* (110) face of bare tungsten, ordered monolayer of the alcohol C8H18O (R-OH → RO* + ½ H2, R = octyl), 3.54 molecules per nm², 1 per cell: rev-vdW-DF2 (remark: this kind of calculation missed its lab check; such tilts were far too large) chain tilt θt away from the perpendicular to the surface 53 deg
* OH-terminated α-cristobalite SiO₂(101) (single silanols, 4.9 nm⁻²), ordered monolayer of the silanetriol C6H3F5O3Si (O-H* + R-Si(OH)3 → O-Si(OH)2R* + H2O, R = pentafluorophenyl), 2.45 molecules per nm², 1 per cell: rev-vdW-DF2 (remark: this kind of calculation missed its lab check; such tilts were far too large; the silanes aren't cross-linked) chain tilt θt away from the perpendicular to the surface 62 deg
* (111) face of bare copper, ordered monolayer of the phosphonic acid C12H27O3P (R-PO(OH)2 → RPO3H* + ½ H2, R = dodecyl), 4.55 molecules per nm², 1 per cell: rev-vdW-DF2 (remark: this kind of calculation missed its lab check; such tilts were far too large) chain tilt θt away from the perpendicular to the surface 40 deg
* bare TiN(100), ordered monolayer of the carboxylic acid C9H18O2 (R-COOH → RCOO* + ½ H2, R = octyl), 3.74 molecules per nm², 1 per cell: rev-vdW-DF2 (remark: this kind of calculation missed its lab check; such tilts were far too large) chain tilt θt away from the perpendicular to the surface 49 deg
* bare α-Al2O3(0001), ordered monolayer of the alcohol C4H10O (R-OH → RO* + H*, R = butyl, H* on a surface anion), 5.11 molecules per nm², 1 per cell: rev-vdW-DF2 (remark: this kind of calculation missed its lab check; such tilts were far too large) chain tilt θt away from the perpendicular to the surface 35 deg
* bare monoclinic WO3(001), ordered monolayer of the carboxylic acid C12H24O3 (R-COOH → RCOO* + H*, R = 11-hydroxyundecyl, H* on a surface anion), 1.84 molecules per nm², 1 per cell: rev-vdW-DF2 (remark: this kind of calculation missed its lab check; such tilts were far too large; protons moved, so the layer isn't quite the equation's product) chain tilt θt away from the perpendicular to the surface 71 deg
* bare rutile TiO2(110), ordered monolayer of the thiol C8H18S (R-SH → RS* + H*, R = octyl, H* on a surface anion), 2.61 molecules per nm², 1 per cell: rev-vdW-DF2 (remark: this kind of calculation missed its lab check; sensitive to the slab's thickness; such tilts were far too large) chain tilt θt away from the perpendicular to the surface 65 deg
* HfO₂(001) (monoclinic, clean surface), ordered monolayer of the phosphonic acid C8H19O3P (R-PO(OH)2 → RPO3H* + H*, R = octyl, H* on a surface anion), 3.79 molecules per nm², 1 per cell: rev-vdW-DF2 (remark: this kind of calculation missed its lab check; such tilts were far too large) chain tilt θt away from the perpendicular to the surface 49 deg
* bare Mo(110), ordered monolayer of the amine C4H11N (R-NH2 → RNH2*, R = butyl), 3.58 molecules per nm², 1 per cell: rev-vdW-DF2 (remark: this kind of calculation missed its lab check; such tilts were far too large) chain tilt θt away from the perpendicular to the surface 59 deg
* (0001) face of bare cobalt, ordered monolayer of the phosphonic acid C12H27O3P (R-PO(OH)2 → RPO3H* + ½ H2, R = dodecyl), 4.76 molecules per nm², 1 per cell: rev-vdW-DF2 (remark: this kind of calculation missed its lab check; such tilts were far too large) chain tilt θt away from the perpendicular to the surface 38 deg
* bare Cu2O(111), ordered monolayer of the thiol C12H23F3S (R-SH → RS* + H*, R = 12,12,12-trifluorododecyl, H* on a surface anion), 3.23 molecules per nm², 1 per cell: rev-vdW-DF2 (remark: this kind of calculation missed its lab check; such tilts were far too large; a non-stoichiometric surface may be more stable; includes a rearrangement of the surface) chain tilt θt away from the perpendicular to the surface 51 deg
* ZrO₂(1̄11) (monoclinic, clean surface), ordered monolayer of the carboxylic acid C5H10O2 (R-COOH → RCOO* + H*, R = butyl, H* on a surface anion), 2.25 molecules per nm², 1 per cell: rev-vdW-DF2 (remark: this kind of calculation missed its lab check; such tilts were far too large) chain tilt θt away from the perpendicular to the surface 95 deg
* (111) face of bare silver, ordered monolayer of the phosphonic acid C8H19O3P (R-PO(OH)2 → RPO3H* + ½ H2, R = octyl), 4.63 molecules per nm², 1 per cell: rev-vdW-DF2 (remark: this kind of calculation missed its lab check; such tilts were far too large) chain tilt θt away from the perpendicular to the surface 38 deg
* (110) face of bare tantalum, ordered monolayer of the carboxylic acid C19H38O2 (R-COOH → RCOO* + ½ H2, R = octadecyl), 4.35 molecules per nm², 1 per cell: rev-vdW-DF2 (remark: this kind of calculation missed its lab check; such tilts were far too large; a carboxylate has bent over, and binds through its carbon too) chain tilt θt away from the perpendicular to the surface 37 deg
* (111) face of bare rhodium, ordered monolayer of the thiol C8H18S (R-SH → RS* + ½ H2, R = octyl), 5.36 molecules per nm², 1 per cell: rev-vdW-DF2 (remark: this kind of calculation missed its lab check; such tilts were far too large) chain tilt θt away from the perpendicular to the surface 2 deg
* bare Ru(0001), ordered monolayer of the thiol C12H10S (R-SH → RS* + ½ H2, R = biphenyl-4-yl), 3.17 molecules per nm², 1 per cell: rev-vdW-DF2 (remark: this kind of calculation missed its lab check; such tilts were far too large) chain tilt θt away from the perpendicular to the surface 48 deg